Simulation summary

- Se vacancy with added 2 F near the interface of amorphous HfO2 on monolayer WSe2, at a depth of 1.6 Å in single-layer WSe2 from interface 1: r2SCAN+rVV10 (remark: one site in one model; shallow levels aren't counted) lowest-energy charge state when the Fermi level lies at the monolayer WSe2 valence-band edge 0.00 e, energetically most favourable defect charge with the Fermi level at the CB edge of a single WSe2 layer -2 e